- baddeleyite (ZrO₂), neutral Li at an interstitial site, Zr-rich limit, 24-atom supercell: PET-OMat-S (machine-learned potential) defect formation energy 0.21 eV
- BaHg₂Si₂Se₇ (space group Pc, monoclinic), neutral Se antisite on the Si site (site 2 of 2), 24-atom supercell, elemental reference states: DFT (PBEsol) defect formation energy 2.02 eV
- Li₂NbSbO₆ (space group R3, rhombohedral), neutral missing Nb atom, 40-atom supercell, elemental reference states: MACE-MPA-0+D3(BJ) (machine-learned potential) defect formation energy 16.25 eV
- Ti4GaC2Bi (space group P-6m2), neutral Ga-on-C antisite, 32-atom cell, from the pure elements: MACE-MPA-0 (machine-learned potential) defect formation energy 3.37 eV
- ordered Sn₀.₁₂₅Si₀.₈₇₅ (space group R3m, rhombohedral), neutral native Sn interstitial, Sn-rich limit, 32-atom supercell: DFT (PBEsol) defect formation energy 2.59 eV
- TaMo₃S₈ (space group P6̄m2, hexagonal), neutral Ta antisite on the Mo site (site 1 of 2), 36-atom supercell, elemental reference states: vdW-DF-cx (remark: doubtful: it includes the strain energy of another functional's geometry) defect formation energy -0.46 eV
- Hf₅ZrN₆ (space group P2/m, monoclinic), neutral O at an interstitial site, 24-atom supercell, elemental reference states: vdW-DF2 (remark: doubtful: it includes the strain energy of another functional's geometry) defect formation energy 0.91 eV
- ordered Sc₀.₄Ga₀.₄Al₀.₂N (space group R3̄m, rhombohedral), neutral Sc antisite on the Al site, 40-atom supercell, elemental reference states: optB86b-vdW (remark: doubtful: it includes the strain energy of another functional's geometry) defect formation energy -0.98 eV
- HfSiO₄ (space group Cmmm, orthorhombic), neutral missing O atom (next to 1 Hf and 2 Si), 24-atom supercell, elemental reference states: MACE-MPA-0+D3(BJ) (machine-learned potential) defect formation energy 6.00 eV
- InGa₄AlAs₆ (space group P3m1, trigonal), neutral native As interstitial, 36-atom supercell, elemental reference states: DFT (PBEsol) defect formation energy 2.35 eV
- ordered Sn₀.₁Si₀.₉ (space group Cm, monoclinic), neutral missing Si atom (site 5 of 9), Si-rich limit, 30-atom supercell: DFT-LDA (remark: doubtful: it includes the strain energy of another functional's geometry) defect formation energy 3.36 eV
- SnGe2SiO8 (space group Cmm2), neutral O vacancy (next to 1 Ge, 1 Si and 1 Sn), 24-atom cell, from the pure elements: MACE-MPA-0+D3(BJ) (machine-learned potential) defect formation energy 4.47 eV
- YScN2 (space group C2/m), neutral N vacancy (next to 2 Sc and 4 Y), 32-atom cell, from the pure elements: vdW-DF (remark: doubtful: it includes the strain energy of another functional's geometry) defect formation energy 3.93 eV
- CdZn3S4 (space group P3m1), neutral S vacancy (site 2 of 4), 32-atom cell, from the pure elements: DFT (PBE) (remark: doubtful) defect formation energy 3.60 eV
- CoCuSi₄ (space group R3̄m, rhombohedral), neutral Cu antisite on the Si site (10-fold site), 24-atom supercell, elemental reference states: r2SCAN+rVV10 defect formation energy 0.46 eV
- Al₂S₃ (space group R3̄c, rhombohedral), neutral native S interstitial, S-rich limit, 30-atom supercell: DFT (r2SCAN) (remark: doubtful: it includes the strain energy of another functional's geometry) defect formation energy 3.38 eV
- Fe₆Co₅Ni (space group Pmmm, orthorhombic), neutral missing Co atom (site 3 of 3), 24-atom supercell, elemental reference states: DFT (PBE) defect formation energy 1.56 eV
- TaSiAs (space group P4/nmm, tetragonal), neutral O at an interstitial site, 24-atom supercell, elemental reference states: SevenNet-l3i5 (machine-learned potential) defect formation energy -0.92 eV
- HfNb₂VC₄ (space group R3m, rhombohedral), neutral missing C atom (next to 3 Hf and 3 Nb), 32-atom supercell, elemental reference states: DFT (PBE) defect formation energy 0.88 eV
- GaAl₃N₃P (space group P3m1, trigonal), neutral missing N atom (next to 1 Al and 3 Ga), 32-atom supercell, elemental reference states: PBE+D3(BJ) (remark: doubtful: it includes the strain energy of another functional's geometry) defect formation energy 2.95 eV
- Ga₂AlSb₃ (space group P3m1, trigonal), neutral missing Al atom (site 1 of 2), 36-atom supercell, elemental reference states: r2SCAN+D4 (remark: doubtful: it includes the strain energy of another functional's geometry) defect formation energy 2.70 eV
- TiHfCN (space group R3m, rhombohedral), neutral O at an interstitial site, 28-atom supercell, elemental reference states: MACE-MPA-0 (machine-learned potential) defect formation energy 0.41 eV
- perovskite KMgF₃ (space group Pm3̄m, cubic), neutral missing K atom, 40-atom supercell, elemental reference states: DFT (r2SCAN) defect formation energy 7.33 eV
- Hf₄CN₃ (space group R3̄m, rhombohedral), neutral missing N atom (site 1 of 2), 32-atom supercell, elemental reference states: DFT (PBEsol) defect formation energy 3.55 eV